DFT results

wurtzite GaN containing 16.7 at.% gadolinium relative to total cations, (0001) film, +1% epitaxial strain, one Ga40Gd8N48 SQS supercell / HSE06 on r2SCAN+rVV10 geometries (remark: this method missed its lab check; 4f levels left out) / computed band gap (counting any defect levels): 2.96 eV
gas-phase abstraction Pt(MeCp)(CH3)3 + NH2 → Pt(cyclo[C(CH2)CHCHCHCH])(CH3)3 + NH3 / r2SCAN-D4//ωB97X-D3(BJ) (remark: the same calculation in ωB97M-V missed its lab check on transition metals' reaction enthalpies) / reaction enthalpy at 298 K: -69.3 kJ/mol
reaction H2O* + Cl* → HCl* + OH* on the Al/Rh-terminated RhAl(110) surface / RPBE//rev-vdW-DF2 (remark: not checked against measurements) / reaction energy (each species adsorbed separately): 0.80 eV
Ti(0001) with its terrace covered by 3.4 Br per nm², etch step *TiBr + *Br → TiBr2(g) (the Ti is an adatom, and takes Br from the terrace), 1.19 nm² supercell / RPBE//r2SCAN+rVV10 (remark: not checked against measurements; its electronic state is in doubt; r2SCAN+rVV10's magnetism here may be an artefact; the open-shell product is less sure) / reaction energy (to the separated products): 3.61 eV / desorption energy of the gaseous product: 3.69 eV
Si(100)-(2×1):H with one H per dimer atom, etch step (*Si)2(*SiH)SnF + HF(g) → (*Si)(*SiH)SnF2 + *SiH (HF breaking the Sn-Si back bond; Sn in place of the reacting Si atom), cell area 1.18 nm² / HSE06-D3(BJ)//r2SCAN+rVV10 with a ωB97M-V cluster correction (remark: r2SCAN+rVV10 missed its lab check on barriers) / activation barrier (from the adsorbed state): 1.83 eV / transition-state energy (relative to the separated reactants): 1.26 eV / reverse barrier: 1.23 eV
initially bare Cu(110), after adsorbing 5.6 S per nm², reaction 1/2 S2(g) → S(surface), 0.72 nm² cell / r2SCAN+rVV10 (remark: this method missed its lab check) / mean reaction energy (from zero up to this coverage): -2.68 eV / mean reaction energy (from 2.8 per nm² up to this coverage): -2.57 eV
bare Ru(0001), reaction HfI4 → HfI3* + I* at a full inhibitor layer of butanal (bound by butanal → C4H7O* + ½ H2; 3.8 per nm²), less one molecule per cell,, 1.57 nm² cell, gas at 10 Pa / transition-state theory on r2SCAN+rVV10 (remark: not checked against measurements; from a constrained structure, not a true saddle; the inhibitors move aside, over an unknown barrier; with estimated vibrations) / log10 of the reverse rate constant in s⁻¹ (250 °C): 9.9 / log10 of the reaction probability per collision (250 °C): 0.0
magnesium-doped tetragonal Hf0.5Zr0.5O2 (space group P42/nmc) with Mg on 3.12% of its cation sites and compensating vacancies on 1.56% of its O sites, ε_xx = ε_yy = -2% referred to the polar phase's (001) plane, this phase's own lowest-energy orientation, one SQS realization, Zr16Hf15MgO63 / r2SCAN+rVV10 / mean Born effective charge of Mg: 2.29 e / mean Born effective charge of Hf: 5.26 e / mean Born effective charge of Zr: 5.38 e / mean Born effective charge of O: -2.66 e
α-cristobalite SiO2(101) with 4.9 single silanols per nm², etch step (*O)3GeF + HF(g) → (*O)2GeF2 + *OH (HF breaking the Ge-O back bond; Ge in place of the reacting Si atom), 1.63 nm² cell / r2SCAN+rVV10 (remark: charges from the smooth valence density) / Bader charge of the reacting O atom at the transition state: -1.44 e / Bader charge of the reacting Ge atom at the transition state: 2.62 e / Bader charge of the reacting F atom at the transition state: -0.75 e / Bader charge of the reacting H atom at the transition state: 0.69 e
pristine RuAl(110), O atom (in CO; bonded to C) of reacted Mo(CO)6 (split into C5MoO5 (on Al and Ru) and CO (on Al and Ru)), coverage = 1.00/nm2 / r2SCAN ΔSCF on r2SCAN+rVV10 geometries (remark: its lab check passed, but had no case like this; other products may be lower) / core-level O 1s binding energy (from the Fermi level, calibrated to one measured line): 530.74 eV
corundum (aluminium oxide), Mn atom occupying an Al lattice site, isotropic average, defect density 1e20 cm-3, -1 charge state, 5 unpaired spins, electron-phonon scattering not included / PBEsol (partly with r2SCAN force constants) + T-matrix and Boltzmann transport (remark: the same calculation in r2SCAN missed its lab check on dopants that give free carriers; leaves out scattering by the defect's spin or reorientation) / lattice thermal conductivity at 300 K (with only the defect's mass change): 33.8 W/(m K)
isolated neutral Mo–Lu diatomic system, collision: head-on, energy: CM frame, electronic state: lowest found / scalar-relativistic LDA (remark: not checked against measurements) / distance of closest approach (at 1000 eV): 0.698 Å / distance of closest approach (at 3000 eV): 0.517 Å
the transition state of the gas-phase addition OsO4 + H2O → OsO3(OH)2, singlet path / ωB97X-D3(BJ) / magnitude of the imaginary frequency: 1150 cm-1 / total Hirshfeld charge on the first reactant's atoms: 0.02 e
one N atom replacing one O atom in amorphous In-Zn oxide (In:Zn atomic ratio 1:1), at an O site originally bonded to Zn at 1.96 Å, In at 2.09 Å, In at 2.14 Å, Zn at 2.22 Å, Fermi level at the conduction band minimum, against ½N2 and ½O2 / HISS (remark: a learned potential made the glass; not checked against measurements, and a related check on crystals missed; one site in one model; includes a lasting rearrangement of the glass) / formation energy (charge +1): 5.55 eV
amorphous oxide with a metal composition of In:Ga:Zn = 1:3:6, O atom (bonded to 1 Ga and 2 Zn; to 1 Ga and 3 Zn without the defect; 3.75 Å from the defect) at an O vacancy holding two H (charge 0; as two H on metals; the missing O was bonded to 1 Ga and 3 Zn; nearest metals Zn at 2.0 Å, Zn at 2.1 Å, Ga at 2.6 Å, Zn at 2.8 Å and Zn at 3.3 Å) / DFT-r2SCAN (remark: not checked against measurements; a learned potential made the glass; with the core hole its sign may differ) / initial-state O 1s binding-energy shift (relative to its element's mean in the defect-free film): -0.33 eV / initial-state O 1s binding-energy shift (relative to the same atom without the defect): -0.39 eV
glassy In2O3, O atom (bonded to 4 In; 3.93 Å from the defect) at interstitial H (charge -1; as a hydroxyl; nearest metals In at 2.6 Å, In at 2.7 Å, In at 2.7 Å, In at 3.2 Å and In at 3.2 Å) / LAK on r2SCAN geometries (remark: such values missed their lab check; a learned potential made the glass; it may ionize in a larger cell; metals trap two of the electrons, and in HSE06 such forms are almost never as stable as charge +1; includes a lasting rearrangement of the glass) / quadrupole coupling C_Q of ¹⁷O: 2.07 MHz